We ran DFT-r2SCAN on IrRh4Ti (Cmmm, No. 65) and found that its absorption of a small sphere in water (400 to 700 nm) is 7.3 μm²/μm³ and its absorption of a small sphere in water (700 to 1350 nm) is 2.3 μm²/μm³.

When SnNiCu2 (Pmmn, No. 59) is calculated with DFT-r2SCAN, the absorption of a small sphere in water (400 to 700 nm) is 19 μm²/μm³ and the absorption of a small sphere in water (700 to 1350 nm) is 5.5 μm²/μm³.

When AuPt2La2 (P4/mbm, No. 127) is calculated with DFT-r2SCAN, the absorption of a small sphere in water (400 to 700 nm) is 17 μm²/μm³ and the absorption of a small sphere in water (700 to 1350 nm) is 7.0 μm²/μm³.

We ran DFT-r2SCAN on MnFe2Rh (I-4m2) and found that its absorption of a small sphere in water (400 to 700 nm) is 11 μm²/μm³ and its absorption of a small sphere in water (700 to 1350 nm) is 3.4 μm²/μm³.

We ran DFT-r2SCAN on Pd4Ba2GeAs3 (P-4m2, No. 115) and found that its absorption of a small sphere in water (400 to 700 nm) is 30 μm²/μm³ and its absorption of a small sphere in water (700 to 1350 nm) is 6.9 μm²/μm³.

We ran DFT-r2SCAN on Pd7LaP2 (I4/mmm, No. 139) and found that its absorption of a small sphere in water (400 to 700 nm) is 14 μm²/μm³ and its absorption of a small sphere in water (700 to 1350 nm) is 7.4 μm²/μm³.

We ran DFT-r2SCAN on NbTi3C2As2 (P3m1, No. 156) and found that its absorption of a small sphere in water (400 to 700 nm) is 13 μm²/μm³ and its absorption of a small sphere in water (700 to 1350 nm) is 5.4 μm²/μm³.

When BiGaLa4N (Cmcm, No. 63) is calculated with r²SCAN+rVV10, the absorption of a small sphere in water (400 to 700 nm) is 18 μm²/μm³ and the absorption of a small sphere in water (700 to 1350 nm) is 7.1 μm²/μm³.

We ran DFT-r2SCAN on Pd7Bi3 (C2/m) and found that its absorption of a small sphere in water (400 to 700 nm) is 15 μm²/μm³ and its absorption of a small sphere in water (700 to 1350 nm) is 4.4 μm²/μm³.

When Pd9Hf2Sb (P4/mmm, No. 123) is calculated with DFT-r2SCAN, the absorption of a small sphere in water (400 to 700 nm) is 9.3 μm²/μm³ and the absorption of a small sphere in water (700 to 1350 nm) is 3.1 μm²/μm³.

We ran r²SCAN+rVV10 on Bi2PdSr (Cmcm, No. 63) and found that its absorption of a small sphere in water (400 to 700 nm) is 21 μm²/μm³ and its absorption of a small sphere in water (700 to 1350 nm) is 7.4 μm²/μm³.

When PdCdBr5 (C2/c, No. 15) is calculated with r²SCAN+rVV10, the absorption of a small sphere in water (400 to 700 nm) is 20 μm²/μm³ and the absorption of a small sphere in water (700 to 1350 nm) is 11 μm²/μm³.

When RuTaP (Pnma, No. 62) is calculated with DFT-r2SCAN, the absorption of a small sphere in water (400 to 700 nm) is 9.3 μm²/μm³ and the absorption of a small sphere in water (700 to 1350 nm) is 2.5 μm²/μm³.

We ran DFT-r2SCAN on Cu4CaSi2 (Cmmm, No. 65) and found that its absorption of a small sphere in water (400 to 700 nm) is 23 μm²/μm³ and its absorption of a small sphere in water (700 to 1350 nm) is 7.1 μm²/μm³.

We ran DFT-r2SCAN on Al10NiLa2 (I4/mmm, No. 139) and found that its absorption of a small sphere in water (400 to 700 nm) is 11 μm²/μm³ and its absorption of a small sphere in water (700 to 1350 nm) is 3.8 μm²/μm³.

When Pd3Ti2Zr (P4/mmm, No. 123) is calculated with DFT-r2SCAN, the absorption of a small sphere in water (400 to 700 nm) is 21 μm²/μm³ and the absorption of a small sphere in water (700 to 1350 nm) is 4.7 μm²/μm³.

We ran DFT-r2SCAN on LuAlB4 (Pbam) and found that its absorption of a small sphere in water (400 to 700 nm) is 17 μm²/μm³ and its absorption of a small sphere in water (700 to 1350 nm) is 6.1 μm²/μm³.

We ran DFT-r2SCAN on CaBaGe2 (Pnma, No. 62) and found that its absorption of a small sphere in water (400 to 700 nm) is 10 μm²/μm³ and its absorption of a small sphere in water (700 to 1350 nm) is 4.5 μm²/μm³.

We ran DFT-r2SCAN on AlZn2AuBa (I4mm, No. 107) and found that its absorption of a small sphere in water (400 to 700 nm) is 23 μm²/μm³ and its absorption of a small sphere in water (700 to 1350 nm) is 3.6 μm²/μm³.

When Al7Ag5 (Amm2, No. 38) is calculated with DFT-r2SCAN, the absorption of a small sphere in water (400 to 700 nm) is 8.9 μm²/μm³ and the absorption of a small sphere in water (700 to 1350 nm) is 1.9 μm²/μm³.

When Ga4Pd2RhCa (R-3m, No. 166) is calculated with DFT-r2SCAN, the absorption of a small sphere in water (400 to 700 nm) is 23 μm²/μm³ and the absorption of a small sphere in water (700 to 1350 nm) is 6.3 μm²/μm³.

When Zn2Ba2GeSi (P-6m2, No. 187) is calculated with DFT-r2SCAN, the absorption of a small sphere in water (400 to 700 nm) is 14 μm²/μm³ and the absorption of a small sphere in water (700 to 1350 nm) is 4.3 μm²/μm³.

We ran DFT-r2SCAN on Rh6ZrGe3P (P-6m2, No. 187) and found that its absorption of a small sphere in water (400 to 700 nm) is 12 μm²/μm³ and its absorption of a small sphere in water (700 to 1350 nm) is 3.9 μm²/μm³.

When Ag2AsS3 (Imm2) is calculated with DFT-r2SCAN, the absorption of a small sphere in water (400 to 700 nm) is 9.9 μm²/μm³ and the absorption of a small sphere in water (700 to 1350 nm) is 6.9 μm²/μm³.

When Rh5TiSi (P4/mmm, No. 123) is calculated with DFT-r2SCAN, the absorption of a small sphere in water (400 to 700 nm) is 7.9 μm²/μm³ and the absorption of a small sphere in water (700 to 1350 nm) is 4.4 μm²/μm³.

We ran DFT-r2SCAN on Hf2CuZn (Fm-3m) and found that its absorption of a small sphere in water (400 to 700 nm) is 16 μm²/μm³ and its absorption of a small sphere in water (700 to 1350 nm) is 5.6 μm²/μm³.

We ran DFT-r2SCAN on SnRhSb (P2_1/c, No. 14) and found that its absorption of a small sphere in water (400 to 700 nm) is 7.3 μm²/μm³ and its absorption of a small sphere in water (700 to 1350 nm) is 4.9 μm²/μm³.

We ran DFT-r2SCAN on RhPdCoS4 (Imma, No. 74) and found that its absorption of a small sphere in water (400 to 700 nm) is 14 μm²/μm³ and its absorption of a small sphere in water (700 to 1350 nm) is 7.0 μm²/μm³.

We ran DFT-r2SCAN on Cu4Ba3As4 (C2/m, No. 12) and found that its absorption of a small sphere in water (400 to 700 nm) is 14 μm²/μm³ and its absorption of a small sphere in water (700 to 1350 nm) is 3.3 μm²/μm³.

We ran DFT-r2SCAN on Ir5Rh7 (Cmmm, No. 65) and found that its absorption of a small sphere in water (400 to 700 nm) is 6.4 μm²/μm³ and its absorption of a small sphere in water (700 to 1350 nm) is 1.6 μm²/μm³.

When PdSc3S (Cmcm, No. 63) is calculated with DFT-r2SCAN, the absorption of a small sphere in water (400 to 700 nm) is 22 μm²/μm³ and the absorption of a small sphere in water (700 to 1350 nm) is 6.5 μm²/μm³.

When Pd4Y3Ca (P4/mmm, No. 123) is calculated with DFT-r2SCAN, the absorption of a small sphere in water (400 to 700 nm) is 34 μm²/μm³ and the absorption of a small sphere in water (700 to 1350 nm) is 6.9 μm²/μm³.